LDA on r2SCAN+rVV10 geometries predicts that a shorted capacitor of polar (Pca21) Hf0.5Zr0.5O2 (111) between Ru(0001) electrodes (6 cation planes thick, ordered alloy, hcp Ru strained to fit the film, abrupt single-domain model, polarization counted from cubic fluorite, with 1/2 F added for each outermost cation at its top interface, polarized away from the top interface) (remark: not checked against measurements) has a ΔΦ_Bn (top interface, vs. stoichiometric interface) of -0.03 eV.

DFT (r2SCAN) gives Sr on Zr's site next to interstitial H in monoclinic ZrO2 (space group P21/c) (charge -1, C1 symmetry, local vibrational mode: the 2nd highest of 2, a bend or wag of H across its bond to O) (remark: the structure may be metastable in r2SCAN) a harmonic wavenumber ν̃ of 1104 cm⁻¹ and a harmonic LVM frequency with one ¹⁶O located 0.98 Å from the defect H replaced by ¹⁸O of 1102 cm⁻¹.

LAK on r2SCAN geometries gives an O atom (bonded to 1 Ga and 2 Zn; 3.20 Å from the defect) at an O vacancy (charge 0; the missing O was bonded to 2 Ga and 2 Zn; nearest metals Ga at 1.2 Å, Zn at 1.8 Å, Zn at 1.9 Å, Ga at 2.6 Å and Ga at 2.9 Å) in a-InGaZnO4 at a low density of 5.53 g/cm³ (remark: such values missed their lab check; a learned potential made the glass) a C_Q (e²qQ/h) of ¹⁷O of 4.44 MHz.

r2SCAN+rVV10 gives charge-compensated Mo-doped monoclinic Hf0.5Zr0.5O2 (P21/c) with Mo on 12.5% of the metal sites and metal vacancies on 6.25% of the metal sites (fully relaxed, single Zr14Hf12Mo4O64 SQS) a mean net Bader charge of Mo of 2.82 e, a mean net Bader charge of Hf of 2.72 e, a mean net Bader charge of Zr of 2.68 e and a mean net Bader charge of O of -1.27 e.

harmonic transition-state theory on r2SCAN+rVV10//rev-vdW-DF2 predicts that the reaction cyclo[CCHCHCHCH]* → cyclo[CCCHCHCH]* + H* on Si-terminated PtSi(011) (axes b < a < c) (remark: the same calculation in rev-vdW-DF2 missed its lab check on barriers) has a decadic logarithm of the forward rate coefficient in s⁻¹ at 200 °C of -0.2, a decadic logarithm of the forward rate coefficient in s⁻¹ at 300 °C of 2.1, a decadic logarithm of the forward rate coefficient in s⁻¹ at 400 °C of 3.8 and a log10(k_rev/s⁻¹) at 300 °C, per site at unit coverages of 0.7.

a collision-limit estimate on CCSD(T)//PBE0-D3(BJ) gives the gas-phase reaction [Y(NHMe)3]2 → 2 Y(NHMe)3 (remark: not checked against measurements) a log10 k_∞ (s⁻¹), upper bound, 200 °C of -9.5, a log10 k_∞ (s⁻¹), upper bound, 300 °C of -4.4 and a log10 k_∞ (s⁻¹), upper bound, 400 °C of -0.9.

DFT (r2SCAN) gives an extra Na atom in amorphous Nb2O5 (charge +1, mean over cells' lowest sites) (remark: a learned potential made the glass) a Bader charge of Na of 0.91 e and a M_tot of 0 Bohr magnetons.

RPBE ΔSCF on r2SCAN+rVV10 geometries gives an N atom (bonded to 2 H and C, and to Cu of the surface) of intact adsorbed MeNH2 on adsorbate-free Cu(111) (coverage = 1.14/nm2) (remark: not checked against measurements) a core-level N 1s binding-energy shift (relative to N bonded to 2 H and C in gaseous MeNH2, after adding the adsorbate-free surface's work function) of -0.58 eV.

ωB97X-D3(BJ) predicts that the transition state of the gas-phase reaction Si(CH3)2(N(CH3)2)2 + Si(OCH3)(OSiH3)3 → Si(CH3)2(OCH3)(N(CH3)2) + Si(OSiH3)3(N(CH3)2) (singlet path; second reactant: a molecular model of a methoxy group; surface modeled: silica) has a r(Si–N) for the bond being broken of 2.03 angstrom, a Si-N Mayer bond order (breaking bond) of 0.62, a r(Si–O) for the bond being broken of 1.84 angstrom, a Si-O Mayer bond order (breaking bond) of 0.70, a d(Si–O) of the forming bond of 1.89 angstrom and a BO_Mayer(Si–O) of the forming bond of 0.59.

RPBE ΔSCF on r2SCAN+rVV10 geometries gives a surface Co atom (bonded to 9 Co, and to F of the adsorbate; 0.1 Å above the adsorbate-free surface's top heavy atom; one of 4 alike) beside reacted XeF2 (split into Xe (with no bond to the surface) and 2 × F (on Co)) on adsorbate-free Co(0001) (coverage = 1.19/nm2) (remark: its lab check passed, but had no case like this; other products may be lower; about the mean of a spin-split line) a Co 2p3/2 chemical shift referenced to the substrate's own Co 2p3/2 line of -0.19 eV.

binary-encounter-Bethe (BEB) theory on Hartree-Fock orbitals with an ωB97M-V threshold gives gaseous tBuCHO (name: 2,2-dimethylpropanal) (remark: not checked against measurements) an electron-impact total ionization cross section (TICS) at 70 eV of 13.3 Å², an electron-impact total ionization cross section (TICS) at 100 eV of 13.3 Å², an electron-impact total ionization cross section (TICS) at 200 eV of 10.8 Å², an electron-impact total ionization cross section (TICS) at 500 eV of 6.43 Å² and an electron-impact total ionization cross section (TICS) at 1000 eV of 3.92 Å².

DFT-PBEsol predicts that the band of the symmetric N-H stretch of hydrogen-bonded NH2 bonded to Hf and Si (one mode per cell) at the reacting site before the step N-HfCl3* + NH3 → N-HfCl2(NH2)* + HCl (earlier: HfCl4 binds at N-H and loses Cl as HCl) on β-phase Si3N4 (0001) surface with areal densities of 6.0 NH2/nm² and 6.0 NH/nm² (1.5 nm² supercell) (remark: not checked against measurements) has an IR intensity per cell with the field normal to the surface of 0.1 km/mol.